Within r2SCAN, FrWCl$_{7}$ (francium tungsten chloride) in P$\bar{1}$, triclinic is found to have a crystallographic density D$_{x}$ of 3.53 g/cc and a signed distance to the hull of all other phases (positive above) of 16 meV/atom.
Within r2SCAN, Co$_{10}$GeB$_{3}$ in Fm$\bar{3}$m, cubic is found to have a crystallographic density D$_{x}$ of 8.36 g/cc, a signed distance to the hull of all other phases (positive above) of 61 meV/atom, an E$_{coh}$ of 5.06 eV atom⁻¹ and a density of states at the Fermi energy of 1.08 per eV per atom.
Au$_{2}$RuO$_{6}$ (gold ruthenium oxide) in P$\bar{1}$, triclinic was studied in r2SCAN, where its crystallographic density D$_{x}$ equals 7.08 g/cc, its signed distance to the hull of all other phases (positive above) equals 54 meV/atom and its E$_{coh}$ equals 3.78 eV atom⁻¹.
Zn2SeS in Pca21 was studied in r²SCAN+rVV10, where its crystallographic density D$_{x}$ equals 4.82 g/cc, its signed distance to the hull of all other phases (positive above) equals 7 meV/atom and its E$_{coh}$ equals 3.18 eV atom⁻¹.
Within r²SCAN+rVV10, Ag$_{2}$Nb$_{2}$S$_{5}$ (silver niobium sulfide) in Pmc2$_{1}$, orthorhombic is found to have a crystallographic density D$_{x}$ of 5.59 g/cc, a signed distance to the hull of all other phases (positive above) of 17 meV/atom and an E$_{coh}$ of 4.77 eV atom⁻¹.
SnSi$_{5}$ (tin silicide) in P2$_{1}$/m, monoclinic was studied in r2SCAN, where its crystallographic density D$_{x}$ equals 3.25 g/cc, its signed distance to the hull of all other phases (positive above) equals 54 meV/atom, its E$_{coh}$ equals 4.38 eV atom⁻¹ and its density of states at the Fermi energy equals 0.07 per eV per atom.
molybdenum monosulfide in C2/m, monoclinic was studied in r²SCAN+rVV10, where its crystallographic density D$_{x}$ equals 6.06 g/cc, its signed distance to the hull of all other phases (positive above) equals 67 meV/atom, its E$_{coh}$ equals 5.22 eV atom⁻¹ and its density of states at the Fermi energy equals 0.21 per eV per atom.
TaRh$_{6}$Sb (tantalum rhodium antimonide) in Pmma, orthorhombic was studied in r2SCAN, where its crystallographic density D$_{x}$ equals 12.92 g/cc, its signed distance to the hull of all other phases (positive above) equals -4 meV/atom, its E$_{coh}$ equals 5.86 eV atom⁻¹ and its density of states at the Fermi energy equals 0.54 per eV per atom.
In experiments on Ti2P (phase not stated), the density is 4.67 g/cm³ (X-ray). Ti$_{2}$P (titanium phosphide) in Pnnm, orthorhombic was studied in r2SCAN, where its crystallographic density D$_{x}$ equals 4.62 g/cc, its signed distance to the hull of all other phases (positive above) equals 37 meV/atom, its E$_{coh}$ equals 5.38 eV atom⁻¹ and its density of states at the Fermi energy equals 0.61 per eV per atom.
Within r²SCAN+U, Cr3WO6 in R-3 is found to have a crystallographic density D$_{x}$ of 6.51 g/cc and a signed distance to the hull of all other phases (positive above) of 112 meV/atom.
Within r2SCAN, CuNbO$_{4}$ (copper niobium oxide) in P2$_{1}$/c, monoclinic is found to have a crystallographic density D$_{x}$ of 5.51 g/cc, a signed distance to the hull of all other phases (positive above) of 146 meV/atom and an E$_{coh}$ of 5.42 eV atom⁻¹.
Within r²SCAN+U, Cu$_{5}$NiSc$_{6}$O$_{13}$ (copper nickel scandium oxide) in P$\bar{6}$m2, hexagonal is found to have a crystallographic density D$_{x}$ of 4.57 g/cc and a density of states at the Fermi energy of 0.047 per eV per atom.
Hf3ZrCrFeAl6 in P3m1 was studied in r2SCAN, where its crystallographic density D$_{x}$ equals 7.32 g/cc, its signed distance to the hull of all other phases (positive above) equals 15 meV/atom, its E$_{coh}$ equals 4.99 eV atom⁻¹ and its density of states at the Fermi energy equals 0.55 per eV per atom.
Within r2SCAN, BaCrHfO$_{6}$ (barium chromium hafnium oxide) in P2$_{1}$, monoclinic is found to have a crystallographic density D$_{x}$ of 5.83 g/cc, a signed distance to the hull of all other phases (positive above) of 95 meV/atom and an E$_{coh}$ of 6.11 eV atom⁻¹.
Within r2SCAN, V$_{5}$B$_{6}$ (vanadium boride) in Cmmm, orthorhombic is found to have a crystallographic density D$_{x}$ of 5.59 g/cc, a signed distance to the hull of all other phases (positive above) of 4 meV/atom, an E$_{coh}$ of 6.39 eV atom⁻¹ and a density of states at the Fermi energy of 0.34 per eV per atom.
LiHoCdP2 in P2/m was studied in r2SCAN, where its crystallographic density D$_{x}$ equals 5.73 g/cc and its signed distance to the hull of all other phases (positive above) equals 52 meV/atom.
Within r2SCAN, CaHf5Pd in P4/nmm is found to have a crystallographic density D$_{x}$ of 10.68 g/cc, a signed distance to the hull of all other phases (positive above) of 107 meV/atom, an E$_{coh}$ of 5.55 eV atom⁻¹ and a density of states at the Fermi energy of 0.93 per eV per atom.
trivanadium heptaoxide in C2/c, monoclinic was studied in r2SCAN, where its crystallographic density D$_{x}$ equals 3.79 g/cc, its signed distance to the hull of all other phases (positive above) equals 41 meV/atom and its E$_{coh}$ equals 5.88 eV atom⁻¹.
Within r²SCAN+rVV10, ScTi$_{3}$Sb$_{4}$ (scandium titanium antimonide) in P6$_{3}$/mmc, hexagonal is found to have a crystallographic density D$_{x}$ of 6.18 g/cc, a signed distance to the hull of all other phases (positive above) of 25 meV/atom, an E$_{coh}$ of 4.46 eV atom⁻¹ and a density of states at the Fermi energy of 0.64 per eV per atom.
Within r2SCAN, Y$_{6}$O$_{8}$(O$_{2}$) in C2/m, monoclinic is found to have a crystallographic density D$_{x}$ of 5.41 g/cc, a signed distance to the hull of all other phases (positive above) of 58 meV/atom and an E$_{coh}$ of 6.89 eV atom⁻¹.
Within r2SCAN, Ti5NiN in C2/m is found to have a crystallographic density D$_{x}$ of 5.22 g/cc, a signed distance to the hull of all other phases (positive above) of 77 meV/atom, an E$_{coh}$ of 5.38 eV atom⁻¹ and a density of states at the Fermi energy of 0.83 per eV per atom.
As measured, PbNd2Si2Se8 (trigonal, R-3c) has a density of 5.69 g/cm³ (X-ray density). Within r²SCAN+rVV10, monoclinic PbNd2Si2Se8 in Cc, No. 9 is found to have a crystallographic density D$_{x}$ of 5.63 g/cc and a signed distance to the hull of all other phases (positive above) of -20 meV/atom.
Ru$_{6}$Si (ruthenium silicide) in P6$_{3}$/m, hexagonal was studied in r2SCAN, where its crystallographic density D$_{x}$ equals 11.29 g/cc, its signed distance to the hull of all other phases (positive above) equals 140 meV/atom, its E$_{coh}$ equals 6.11 eV atom⁻¹ and its density of states at the Fermi energy equals 1.06 per eV per atom.
the Mo-Mn-Ru-Al compound Mo$_{2}$MnRu$_{3}$Al$_{2}$ in Pn$\bar{3}$m, cubic was studied in r2SCAN, where its crystallographic density D$_{x}$ equals 8.92 g/cc, its signed distance to the hull of all other phases (positive above) equals 135 meV/atom, its E$_{coh}$ equals 5.38 eV atom⁻¹ and its density of states at the Fermi energy equals 0.51 per eV per atom.